With rVV10, we obtain for B2NP in P-3m1 (at 1 GPa) a length of lattice vector a of 2.633 Å, a cell length c of 14.31 Å, a D_calc of 2.576 g/cm³, an average distance from each atom to its closest neighbor of 1.663 Å, a shortest bond length from N to its first coordination sphere of 1.520 Å and a longest N bond length in the first coordination shell of 1.520 Å.
With DFT-r2SCAN, we obtain for monoclinic Ag2 Cu3 In1 Sn2 in #6 (4.5 GPa) a length of lattice vector a of 5.291 Å, a b of 4.127 Å, a cell length c of 6.340 Å, a D_calc of 9.170 g/cm³, an average distance from each atom to its closest neighbor of 2.623 Å and a shortest bond length from In to its first coordination sphere of 2.694 Å.
With DFT-PBEsol, we obtain for tetragonal Cl6 Ge1 K2 Sn1 in #123 (8 GPa) a length of lattice vector a of 4.996 Å, a cell length c of 9.951 Å, a D_calc of 3.224 g/cm³ and an average distance from each atom to its closest neighbor of 2.658 Å.
Calculations on tetragonal Al2 Cu1 in #139 ((001) in-plane biaxial strain of +1.2%) with DFT-r2SCAN yield a length of lattice vector a of 2.777 Å, a cell length c of 11.18 Å, a D_calc of 4.527 g/cm³, an average distance from each atom to its closest neighbor of 2.612 Å, a shortest bond length from Al to its first coordination sphere of 2.612 Å and a longest Al bond length in the first coordination shell of 2.908 Å. As measured, unstrained Al2 Cu1 (θ', I4/mmm) has a = 4.04, c = 5.8 Å (metastable precipitate in Al matrix). As measured, unstrained Al2 Cu1 (θ, I4/mcm) has a density of 4.36 g/cm³.
With PBE+U, we obtain for Mg4V6O13 in C2 a length of lattice vector a of 16.20 Å, a b of 5.118 Å, a cell length c of 6.011 Å and an angle between the a and c axes of the conventional cell of 91.00 deg.
Calculations on orthorhombic Mg5 O6 Zn1 in #65 (5 GPa) with DFT-PBEsol yield a length of lattice vector a of 4.181 Å, a b of 12.55 Å, a cell length c of 4.181 Å, a D_calc of 4.283 g/cm³, an average distance from each atom to its closest neighbor of 2.081 Å and a shortest bond length from Zn to its first coordination sphere of 2.090 Å.
Calculations on trigonal Al1 As1 Ga2 Sb2 in #156 ((0001) in-plane biaxial strain of +1%) with DFT-PBEsol yield a length of lattice vector a of 4.278 Å, a cell length c of 10.29 Å, a D_calc of 4.937 g/cm³, an average distance from each atom to its closest neighbor of 2.565 Å, a shortest bond length from Sb to its first coordination sphere of 2.628 Å and a longest Sb bond length in the first coordination shell of 2.649 Å.
With DFT-PBEsol, we obtain for an atomically thin sheet of Mo3 S4 Te2 a length of lattice vector a of 3.254 Å, a b of 16.79 Å, an average distance from each atom to its closest neighbor of 2.458 Å, a z_max − z_min of the atomic positions of 3.519 Å, a shortest bond length from Mo to its first coordination sphere of 2.375 Å and a longest Mo bond length in the first coordination shell of 2.700 Å.
Calculations on cubic Er3 Ni4 Sn4 in #217 with DFT-PBE yield a length of lattice vector a of 7.655 Å.
Calculations on rhombohedral In1 O4 Sc1 Zn1 in #160 with DFT-PBEsol yield a length of lattice vector a of 3.401 Å, a cell length c of 26.43 Å, a D_calc of 5.443 g/cm³, an average distance from each atom to its closest neighbor of 2.029 Å, a shortest bond length from Zn to its first coordination sphere of 1.970 Å and a longest Zn bond length in the first coordination shell of 2.036 Å.
With DFT-PBEsol, we obtain for monoclinic Cr1 Ge2 Mo1 S2 in #10 a length of lattice vector a of 6.044 Å, a b of 2.820 Å, a cell length c of 6.094 Å, a D_calc of 5.774 g/cm³, an average distance from each atom to its closest neighbor of 2.359 Å and an angle between the a and c axes of the conventional cell of 98.30 deg.
With DFT-PBE, we obtain for hexagonal Ag5 Eu1 in #191 ((0001) in-plane biaxial strain of -1%) a length of lattice vector a of 5.614 Å, a cell length c of 4.733 Å, a D_calc of 8.885 g/cm³, an average distance from each atom to its closest neighbor of 2.900 Å, a shortest bond length from Eu to its first coordination sphere of 3.241 Å and a longest Eu bond length in the first coordination shell of 3.672 Å. Measurements on unstrained Ag5 Eu1 (CaCu5 type, P6/mmm) find a = 5.62, c = 4.644 Å (powder).